Calculated properties

We ran r2SCAN on Co₄Ni₃ [P6₃/m] and found that its total magnetic moment per atom is 1.35 Bohr magnetons per atom. We ran r2SCAN on a neutral Ge vacancy (site 2 of 4) in Sn3Ge2 [C2] (30-atom cell, Ge-rich) and found that its formation enthalpy is 1.88 eV. We ran WC on InBi₄Te₇ [P3̄m1] and found that its electronic density of states near the Fermi level (within about 0.4 eV) is 0.224 states/eV per atom. We ran HSE03 on PrRuGe [P4/nmm] and found that its calculated band gap is 0.00 eV. When a (101̄0)-oriented surface of Hf₂ZrMo₃N₆ [P6̄2m] (13.2 Å thick) is calculated with PBEsol, the work function is 4.11 eV. When Zr2Sn3MoSe12 [P312] is calculated with rev-vdW-DF2, the formation enthalpy is -0.62 eV atom⁻¹. When a (112̄0)-oriented surface of corundum-type indium(III) oxide [R3̄c] (11.0 Å thick) is calculated with MACE-MPA-0 (machine-learned potential), the surface energy per unit area is 1.22 J m⁻². When Sn substituting for Bi in Ca4BiTe2I [I4/mmm] (1 in 4) is calculated with DD-RSH-CAM (remark: doubtful), the calculated widest DOS gap near the Fermi level EF is 0.770 eV and the calculated HOMO-LUMO gap is 0.770 eV. We ran PBEsol+DMFT on a (001)-oriented surface of YMnGe [P4/nmm] (14.3 Å thick) and found that its calculated band gap is 0.00 eV. When Pb_{Fe} in iron distannide (FeSn₂) [Fmmm] (1/12 substitution) is calculated with r2SCAN, the ΔE_sub is 2.29 eV. We ran SevenNet-l3i5 (machine-learned potential) on Gd substituting for Ta in Ta [Im-3m] (1 in 32) and found that its ΔE_sub is 1.97 eV. When a (110)-oriented surface of NbVRu₂ [P4/mmm] (8.2 Å thick) is calculated with r2SCAN, the electronic density of states near the Fermi level (within about 0.2 eV) is 0.984 states/eV per atom.